Simulation summary

With r2SCAN+rVV10, we obtain for ordered In0.875Ga0.125P (100) (F-43m) (terminated by half a layer of In, with 4 P beneath, from the bulk band edges) a valence band maximum below the vacuum level of 4.89 eV.
With r2SCAN+U, we obtain for the (101) surface of YMnAlO5 (Pbam) (ending in half a plane of O over half a plane of Al, half a plane of Al, YO4, half a plane of O and 2 Mn, from the bulk band edges) a valence band maximum below the vacuum level of 6.83 eV.
Calculations on the (101) surface of SrGe2 (Pnma) (ending in SrGe2 over Ge, from the bulk band edges) with r²SCAN yield a valence band maximum below the vacuum level of 4.00 eV.
Calculations on Na2Mg2NiH6 (100) (Pnma) (terminated by 2 H, with Na beneath, from the bulk band edges) with HSE06 yield a valence band maximum below the vacuum level of 3.86 eV.
With HSE06, we obtain for La3VO6 (100) (Cmc21) (terminated by half a layer of O, with La, half a layer of O and LaVO2 beneath, from the bulk band edges) a valence band maximum below the vacuum level of 3.62 eV.
With HSE06, we obtain for Sc2(CN2)3 (11-20) (R-3c) (CN4-terminated, with 2 C beneath, from the bulk band edges) a valence band maximum below the vacuum level of 7.81 eV.
With HSE06, we obtain for BaDy2S4 (100) (Pnma) (Ba-terminated, with S beneath, from the bulk band edges) (remark: 4f levels left out) a valence band maximum below the vacuum level of 4.83 eV.
With r²SCAN, we obtain for Y3Au3Sb4 (211) (I-43d) (Sb-terminated, with Y beneath, from the bulk band edges) a valence band maximum below the vacuum level of 4.50 eV.
With r2SCAN+rVV10, we obtain for Ba3AlAs3 (201) (Cmce) (Ba-terminated, with As, Ba, As, Al, Ba, As and Ba beneath, from the bulk band edges) a valence band maximum below the vacuum level of 2.97 eV.
With HSE06, we obtain for the (110) surface of CdZnSe2 (Pmn21) (ending in CdZnSe2 over CdZnSe2, from the bulk band edges) a valence band maximum below the vacuum level of 6.19 eV.
Calculations on Gd3CuSiS7 (10-10) (P63) (S-terminated, with S and Gd beneath, from the bulk band edges) with r²SCAN yield a valence band maximum below the vacuum level of 5.77 eV.
With r2SCAN+rVV10, we obtain for C10H8CdClN3O2 (100) (P-1) (terminated by half a layer of H, with H beneath, from the bulk band edges) a valence band maximum below the vacuum level of 5.55 eV.
Calculations on the (010) surface of Bi4MgO8 (P-1) (ending in half a plane of Bi over O, from the bulk band edges) with r²SCAN yield a valence band maximum below the vacuum level of 4.94 eV.
Calculations on ordered Mg0.5Hg0.5Se (11-20) (P3m1) (MgHgSe2-terminated, with MgHgSe2 beneath, from the bulk band edges) with HSE06 yield a valence band maximum below the vacuum level of 5.96 eV.
With HSE06, we obtain for the (110) surface of CdGa2SnAs4 (I-42m) (ending in half a plane of Ga2As2 over CdSnAs2, from the bulk band edges) a valence band maximum below the vacuum level of 4.66 eV.
With HSE06, we obtain for a (100)-oriented surface of macedonite (PbTiO3) (TiO2-terminated, with PbO beneath, from the bulk band edges) a valence band maximum below the vacuum level of 5.80 eV. When PbTiO3 (P4mm) is measured, the ionisation energy is 6.9 eV (valence band maximum relative to vacuum).
Calculations on NiGaCr4S8 (110) (F-43m) (terminated by S (out of CrS2), with CrS (out of CrS2), NiGaCr2S4 and CrS2 beneath, from the bulk band edges) with r²SCAN yield a valence band maximum below the vacuum level of 5.66 eV.
Calculations on the (001) surface of Tl4Ta2S11 (P-1) (ending in S over Tl, from the bulk band edges) with HSE06 yield a valence band maximum below the vacuum level of 5.39 eV.
Calculations on Y2(SO4)3 (01-12) (R-3c) (O-terminated, with SO2 beneath, from the bulk band edges) with HSE06 yield a valence band maximum below the vacuum level of 9.33 eV.
With r²SCAN, we obtain for Cu2CdSnSeS3 (010) (Cm) (CuS-terminated, with CdSnSeS beneath, from the bulk band edges) a valence band maximum below the vacuum level of 5.58 eV.
With r²SCAN, we obtain for the (100) surface of monoclinic Y2O3 (C2/m) (ending in YO over O, from the bulk band edges) a valence band maximum below the vacuum level of 4.71 eV.
Calculations on YAsP4 (010) (P21/m) (YAs-terminated, with P beneath, from the bulk band edges) with r²SCAN yield a valence band maximum below the vacuum level of 4.64 eV.
Calculations on Sr3MgGe2 (010) (Ibam) (Sr-terminated, with Ge beneath, from the bulk band edges) with r²SCAN yield a valence band maximum below the vacuum level of 2.42 eV.
With r²SCAN, we obtain for ZnGeN2 (110) (I-42d) (N-terminated, with ZnGe beneath, from the bulk band edges) a valence band maximum below the vacuum level of 6.18 eV.